When holes in Sr₂Sn(Se₄)(OH)₆·6H₂O (space group #2) is calculated with r²SCAN + spin-orbit coupling (remark: The undoped crystal's own electrons and holes change the coefficient by 10 μV/K or more up to 10¹⁸ per cm³ at 600 K and up to 10¹⁹ at 900 K, and the second set's often at heavier doping and lower temperature too. Those values, of which some even have their sign reversed, hang on the gap, and on giving electrons and holes the same relaxation time. r2SCAN usually makes a gap too narrow. HSE06 gives these bands a gap of 1.45 eV), the thermoelectric power (TEP) at 600 K with doping of 1e+18 per cubic centimetre is 642 μV/K, the thermoelectric power (TEP) at 600 K with doping of 1e+19 per cubic centimetre is 508 μV/K, the thermoelectric power (TEP) at 600 K with doping of 1e+20 per cubic centimetre is 311 μV/K and the thermoelectric power (TEP) at 600 K with doping of 1e+21 per cubic centimetre is 115 μV/K.
We ran r²SCAN + spin-orbit coupling on holes in LaV3O9 (space group P21/m) (remark: The holes are so heavy that they may hop rather than move in bands, which the calculation assumes) and found that its thermoelectric power (TEP) at 600 K with doping of 1e+18 per cubic centimetre is 800 μV/K, its thermoelectric power (TEP) at 600 K with doping of 1e+19 per cubic centimetre is 602 μV/K, its thermoelectric power (TEP) at 600 K with doping of 1e+20 per cubic centimetre is 403 μV/K and its thermoelectric power (TEP) at 600 K with doping of 1e+21 per cubic centimetre is 202 μV/K.
We ran HSE06 + spin-orbit coupling on n-type carriers in IrInSe₃ (space group #148) and found that its thermoelectric power (TEP) at 600 K with doping of 1e+18 per cubic centimetre is -350 μV/K, its thermoelectric power (TEP) at 600 K with doping of 1e+19 per cubic centimetre is -173 μV/K and its thermoelectric power (TEP) at 600 K with doping of 1e+20 per cubic centimetre is -89 μV/K.
We ran HSE06 + spin-orbit coupling on electrons in Ti3O3N2 (space group Cmcm) and found that its thermoelectric power (TEP) at 600 K with doping of 1e+18 per cubic centimetre is -670 μV/K, its thermoelectric power (TEP) at 600 K with doping of 1e+19 per cubic centimetre is -472 μV/K, its thermoelectric power (TEP) at 600 K with doping of 1e+20 per cubic centimetre is -279 μV/K and its thermoelectric power (TEP) at 600 K with doping of 1e+21 per cubic centimetre is -114 μV/K.
We ran HSE06 on n-type carriers in PdPrKO₃ (space group #12) and found that its thermoelectric power (TEP) at 600 K with doping of 1e+18 per cubic centimetre is -676 μV/K, its thermoelectric power (TEP) at 600 K with doping of 1e+19 per cubic centimetre is -478 μV/K, its thermoelectric power (TEP) at 600 K with doping of 1e+20 per cubic centimetre is -280 μV/K and its thermoelectric power (TEP) at 600 K with doping of 1e+21 per cubic centimetre is -90 μV/K.
When n-type carriers in V₂BaO₆ (space group #12) is calculated with HSE06 + spin-orbit coupling (remark: The electrons are so heavy that they may hop rather than move in bands, which the calculation assumes), the thermoelectric power (TEP) at 600 K with doping of 1e+18 per cubic centimetre is -893 μV/K, the thermoelectric power (TEP) at 600 K with doping of 1e+19 per cubic centimetre is -694 μV/K, the thermoelectric power (TEP) at 600 K with doping of 1e+20 per cubic centimetre is -496 μV/K and the thermoelectric power (TEP) at 600 K with doping of 1e+21 per cubic centimetre is -296 μV/K.
When n-type carriers in aluminate sodalite WAl₆Sr₄O₁₆ (space group #217) is calculated with r²SCAN + spin-orbit coupling, the thermoelectric power (TEP) at 600 K with doping of 1e+18 per cubic centimetre is -510 μV/K, the thermoelectric power (TEP) at 600 K with doping of 1e+19 per cubic centimetre is -314 μV/K, the thermoelectric power (TEP) at 600 K with doping of 1e+20 per cubic centimetre is -136 μV/K and the thermoelectric power (TEP) at 600 K with doping of 1e+21 per cubic centimetre is -14 μV/K.
We ran r²SCAN + spin-orbit coupling on n-type carriers in AuKF₄ (space group #140) and found that its thermoelectric power (TEP) at 600 K with doping of 1e+18 per cubic centimetre is -804 μV/K, its thermoelectric power (TEP) at 600 K with doping of 1e+19 per cubic centimetre is -606 μV/K, its thermoelectric power (TEP) at 600 K with doping of 1e+20 per cubic centimetre is -407 μV/K and its thermoelectric power (TEP) at 600 K with doping of 1e+21 per cubic centimetre is -210 μV/K.
We ran HSE06 + spin-orbit coupling on n-type carriers in cubic perovskite TiCaO₃ and found that its thermoelectric power (TEP) at 600 K with doping of 1e+18 per cubic centimetre is -683 μV/K, its thermoelectric power (TEP) at 600 K with doping of 1e+19 per cubic centimetre is -485 μV/K, its thermoelectric power (TEP) at 600 K with doping of 1e+20 per cubic centimetre is -291 μV/K and its thermoelectric power (TEP) at 600 K with doping of 1e+21 per cubic centimetre is -123 μV/K.
We ran r²SCAN + spin-orbit coupling on n-type carriers in Al₂Ag₂GeO₆ (space group #12) and found that its thermoelectric power (TEP) at 600 K with doping of 1e+18 per cubic centimetre is -512 μV/K, its thermoelectric power (TEP) at 600 K with doping of 1e+19 per cubic centimetre is -316 μV/K and its thermoelectric power (TEP) at 600 K with doping of 1e+20 per cubic centimetre is -139 μV/K.
We ran HSE06 + spin-orbit coupling on n-type carriers in Tl₂Te₃ (space group #15) and found that its thermoelectric power (TEP) at 600 K with doping of 1e+18 per cubic centimetre is -507 μV/K, its thermoelectric power (TEP) at 600 K with doping of 1e+19 per cubic centimetre is -317 μV/K, its thermoelectric power (TEP) at 600 K with doping of 1e+20 per cubic centimetre is -167 μV/K and its thermoelectric power (TEP) at 600 K with doping of 1e+21 per cubic centimetre is -57 μV/K.
We ran r²SCAN + spin-orbit coupling on holes in BeNaB₃O₆ (space group #33) (remark: The holes are so heavy that they may hop rather than move in bands, which the calculation assumes) and found that its thermoelectric power (TEP) at 600 K with doping of 1e+18 per cubic centimetre is 820 μV/K, its thermoelectric power (TEP) at 600 K with doping of 1e+19 per cubic centimetre is 622 μV/K, its thermoelectric power (TEP) at 600 K with doping of 1e+20 per cubic centimetre is 423 μV/K and its thermoelectric power (TEP) at 600 K with doping of 1e+21 per cubic centimetre is 223 μV/K.
When n-type carriers in Cd₃Mg₂Se₅ (space group #119) is calculated with r²SCAN + spin-orbit coupling, the thermoelectric power (TEP) at 600 K with doping of 1e+18 per cubic centimetre is -351 μV/K, the thermoelectric power (TEP) at 600 K with doping of 1e+19 per cubic centimetre is -168 μV/K and the thermoelectric power (TEP) at 600 K with doping of 1e+20 per cubic centimetre is -50 μV/K.
When n-type carriers in Au₂MgO₄ (space group #88) is calculated with r²SCAN + spin-orbit coupling, the thermoelectric power (TEP) at 600 K with doping of 1e+18 per cubic centimetre is -770 μV/K, the thermoelectric power (TEP) at 600 K with doping of 1e+19 per cubic centimetre is -572 μV/K, the thermoelectric power (TEP) at 600 K with doping of 1e+20 per cubic centimetre is -374 μV/K and the thermoelectric power (TEP) at 600 K with doping of 1e+21 per cubic centimetre is -183 μV/K.
We ran HSE06 + spin-orbit coupling on holes in TaSb₂ (space group #12) and found that its thermoelectric power (TEP) at 600 K with doping of 1e+18 per cubic centimetre is -30 μV/K, its thermoelectric power (TEP) at 600 K with doping of 1e+19 per cubic centimetre is -29 μV/K, its thermoelectric power (TEP) at 600 K with doping of 1e+20 per cubic centimetre is -12 μV/K and its thermoelectric power (TEP) at 600 K with doping of 1e+21 per cubic centimetre is 48 μV/K.
When n-type carriers in CdC₂O₄·3H₂O (space group #2) is calculated with r²SCAN + spin-orbit coupling (remark: The electrons are so heavy that they may hop rather than move in bands, which the calculation assumes), the thermoelectric power (TEP) at 600 K with doping of 1e+18 per cubic centimetre is -787 μV/K, the thermoelectric power (TEP) at 600 K with doping of 1e+19 per cubic centimetre is -589 μV/K, the thermoelectric power (TEP) at 600 K with doping of 1e+20 per cubic centimetre is -390 μV/K and the thermoelectric power (TEP) at 600 K with doping of 1e+21 per cubic centimetre is -187 μV/K.
When holes in CrYO₄F (space group #12) is calculated with HSE06 + spin-orbit coupling (remark: The holes are so heavy that they may hop rather than move in bands, which the calculation assumes), the thermoelectric power (TEP) at 600 K with doping of 1e+18 per cubic centimetre is 810 μV/K, the thermoelectric power (TEP) at 600 K with doping of 1e+19 per cubic centimetre is 611 μV/K, the thermoelectric power (TEP) at 600 K with doping of 1e+20 per cubic centimetre is 413 μV/K and the thermoelectric power (TEP) at 600 K with doping of 1e+21 per cubic centimetre is 210 μV/K.
We ran r²SCAN + spin-orbit coupling on holes in Na₂CN₂ (space group #12) and found that its thermoelectric power (TEP) at 600 K with doping of 1e+18 per cubic centimetre is 852 μV/K, its thermoelectric power (TEP) at 600 K with doping of 1e+19 per cubic centimetre is 654 μV/K, its thermoelectric power (TEP) at 600 K with doping of 1e+20 per cubic centimetre is 457 μV/K and its thermoelectric power (TEP) at 600 K with doping of 1e+21 per cubic centimetre is 267 μV/K.
We ran r²SCAN + spin-orbit coupling on holes in Ga₂HgSe₂ (space group #166) and found that its thermoelectric power (TEP) at 600 K with doping of 1e+18 per cubic centimetre is 560 μV/K, its thermoelectric power (TEP) at 600 K with doping of 1e+19 per cubic centimetre is 362 μV/K, its thermoelectric power (TEP) at 600 K with doping of 1e+20 per cubic centimetre is 176 μV/K and its thermoelectric power (TEP) at 600 K with doping of 1e+21 per cubic centimetre is 62 μV/K.
We ran r²SCAN + spin-orbit coupling on n-type carriers in ZrCuNaS₃ (space group #63) (remark: The undoped crystal's own electrons and holes change the coefficient by 10 μV/K or more up to 10¹⁸ per cm³ at 600 K and up to 10¹⁹ at 900 K, and the second set's often at heavier doping and lower temperature too. Those values hang on the gap, and on giving electrons and holes the same relaxation time. r2SCAN usually makes a gap too narrow. HSE06 gives these bands a gap of 1.40 eV) and found that its thermoelectric power (TEP) at 600 K with doping of 1e+18 per cubic centimetre is -678 μV/K, its thermoelectric power (TEP) at 600 K with doping of 1e+19 per cubic centimetre is -496 μV/K, its thermoelectric power (TEP) at 600 K with doping of 1e+20 per cubic centimetre is -300 μV/K and its thermoelectric power (TEP) at 600 K with doping of 1e+21 per cubic centimetre is -111 μV/K.
We ran r²SCAN + spin-orbit coupling on n-type carriers in CdBeSi₂P₄ (space group #82) and found that its thermoelectric power (TEP) at 600 K with doping of 1e+18 per cubic centimetre is -612 μV/K, its thermoelectric power (TEP) at 600 K with doping of 1e+19 per cubic centimetre is -415 μV/K, its thermoelectric power (TEP) at 600 K with doping of 1e+20 per cubic centimetre is -226 μV/K and its thermoelectric power (TEP) at 600 K with doping of 1e+21 per cubic centimetre is -86 μV/K.
When n-type carriers in Y₂BaSi₂O₇F₂ (space group #2) is calculated with r²SCAN + spin-orbit coupling, the thermoelectric power (TEP) at 600 K with doping of 1e+18 per cubic centimetre is -609 μV/K, the thermoelectric power (TEP) at 600 K with doping of 1e+19 per cubic centimetre is -412 μV/K, the thermoelectric power (TEP) at 600 K with doping of 1e+20 per cubic centimetre is -225 μV/K and the thermoelectric power (TEP) at 600 K with doping of 1e+21 per cubic centimetre is -88 μV/K.
When electrons in YCuSnS3 (space group P21/m) is calculated with r²SCAN + spin-orbit coupling, the thermoelectric power (TEP) at 600 K with doping of 1e+18 per cubic centimetre is -634 μV/K, the thermoelectric power (TEP) at 600 K with doping of 1e+19 per cubic centimetre is -436 μV/K, the thermoelectric power (TEP) at 600 K with doping of 1e+20 per cubic centimetre is -246 μV/K and the thermoelectric power (TEP) at 600 K with doping of 1e+21 per cubic centimetre is -86 μV/K.
We ran HSE06 + spin-orbit coupling on holes in gamma-Zr(H₂PO₄)(PO₄)·2H₂O (remark: The holes are so heavy that they may hop rather than move in bands, which the calculation assumes) and found that its thermoelectric power (TEP) at 600 K with doping of 1e+18 per cubic centimetre is 799 μV/K, its thermoelectric power (TEP) at 600 K with doping of 1e+19 per cubic centimetre is 601 μV/K, its thermoelectric power (TEP) at 600 K with doping of 1e+20 per cubic centimetre is 403 μV/K and its thermoelectric power (TEP) at 600 K with doping of 1e+21 per cubic centimetre is 207 μV/K.